DFT results

Calculations on CaAu2 (space group Imma, #74) ((010) top surface, current in that plane and perpendicular to [100], single crystal with fully diffuse surfaces) with r2SCAN + a Boltzmann size-effect model (remark: not checked against measurements; its bulk resistivity comes from a calculation that missed its lab check) yield a square-wire resistivity at 295 K and 5 nm linewidth of 41.2 micro-ohm cm, a square-wire resistivity at 295 K and 10 nm linewidth of 26.7 micro-ohm cm and a square-wire resistivity at 295 K and 20 nm linewidth of 19.2 micro-ohm cm.
With r2SCAN + a Boltzmann size-effect model, we obtain for Pd2In (space group Pnma, #62) ((110) top surface, current in that plane and perpendicular to [1-10], single crystal with fully diffuse surfaces) (remark: not checked against measurements; its bulk resistivity comes from a calculation that missed its lab check) a square-wire resistivity at 295 K and 5 nm linewidth of 19.9 micro-ohm cm, a square-wire resistivity at 295 K and 10 nm linewidth of 13.6 micro-ohm cm and a square-wire resistivity at 295 K and 20 nm linewidth of 10.3 micro-ohm cm.